First-principles data

We ran r2SCAN on CaMgZr2O6 [Pmn21] and found that its hole eff. mass (directional harmonic avg.) is 0.926 m_e.
When GaBr2 [Cm, #8] (keeping the GaI2 lattice) is calculated with mTASK, the hole eff. mass (directional harmonic avg.) is 2.328 m_e.
When KTlZn2P2 [P-3m1, #164] is calculated with vdW-DF-cx, the hole eff. mass (directional harmonic avg.) is 0.346 m_e.
We ran HSE06 on pyrite PtN2 (under uniaxial strain of +1% in the [001] direction) (remark: doubtful) and found that its hole eff. mass (directional harmonic avg.) is 0.278 m_e.
We ran r2SCAN on MgHg2Be2Te5 [R3m, #160] (at p = 2 GPa) and found that its hole eff. mass (directional harmonic avg.) is 0.314 m_e.
When Al6TeSe2S3 [P3m1] is calculated with r²SCAN+D3(BJ), the hole eff. mass (directional harmonic avg.) is 0.307 m_e and the median optical transition energy is 5.684 eV.
When SnGe3O8 [C2/m] is calculated with PBEsol, the hole eff. mass (directional harmonic avg.) is 1.331 m_e.
We ran PBEsol on Sr4CaTe5 [R-3m] and found that its hole eff. mass (directional harmonic avg.) is 0.321 m_e.
We ran MS-B86bl on MgHgZnTe3 [Imm2] and found that its hole eff. mass (directional harmonic avg.) is 0.208 m_e.
When Bi3SbS3 [P2_1/m, #11] (-2% biaxial strain parallel to (100)) is calculated with LDA, the hole eff. mass (directional harmonic avg.) is 0.197 m_e.
When Na3VTe4 [P-43m, #215] is calculated with TASK, the hole eff. mass (directional harmonic avg.) is 3.079 m_e.
When Mg2CuAlTe4 [I-42m, #121] is calculated with PBEsol, the hole eff. mass (directional harmonic avg.) is 0.433 m_e, the polycrystalline shear modulus in the Voigt-Reuss-Hill approximation is 16.13 GPa, the E_VRH is 43.27 GPa, the second-order elastic constant C11 is 58.05 GPa and the second-order elastic constant C12 is 38.49 GPa.
When Y2ScGaN4 [Pmmm, #47] is calculated with r2SCAN, the hole eff. mass (directional harmonic avg.) is 0.365 m_e.
We ran r2SCAN on Mg4MnCd3S4Te4 [Cm, #8] (under uniaxial strain of +3% in the [010] direction) and found that its hole eff. mass (directional harmonic avg.) is 0.549 m_e, its largest atomic spin magnetic moment is 4.423 μB, its E_strain is 3.305 meV/atom and its uniaxial stress σ (positive in tension) is 1.237 GPa.
We ran r2SCAN on Ba3Sc2Bi4 [C2/m, #12] (remark: doubtful) and found that its hole eff. mass (directional harmonic avg.) is 0.593 m_e.
We ran r2SCAN on Ba3Zr2O7 [I4/mmm] (remark: doubtful) and found that its hole eff. mass (directional harmonic avg.) is 1.485 m_e.
We ran r²SCAN+D3(BJ)-ATM on C3H5N9 [P-1, #2] (at p = 4.5 GPa) (remark: doubtful) and found that its hole eff. mass (directional harmonic avg.) is 4.383 m_e.
We ran LDA on MgCd2Te3 [Cc, #9] (+1% strain along [010], no Poisson relaxation) and found that its hole eff. mass (directional harmonic avg.) is 0.228 m_e.
We ran MS0 on ThOI2 [R3m, #160] and found that its hole eff. mass (directional harmonic avg.) is 0.533 m_e.
We ran PBEsol on B3 MgTe (at p = 3 GPa) and found that its hole eff. mass (directional harmonic avg.) is 0.406 m_e.
We ran r2SCAN on KTlO [C2/m] and found that its hole eff. mass (directional harmonic avg.) is 1.566 m_e.
When Al2GeS [I-42d, #122] is calculated with mBJ (remark: doubtful), the hole eff. mass (directional harmonic avg.) is 0.641 m_e.
When C18H16Cl2N4Pd [P-1, #2] (at p = 0.5 GPa) is calculated with r2SCAN (remark: doubtful), the hole eff. mass (directional harmonic avg.) is 7.426 m_e.
When In2AlTeSe2 [Cm, #8] (-3% biaxial strain parallel to (001)) is calculated with rev-vdW-DF2, the hole eff. mass (directional harmonic avg.) is 0.268 m_e, the E_strain is 13.90 meV/atom and the average of the two in-plane principal stresses (tension taken as positive) is -2.547 GPa.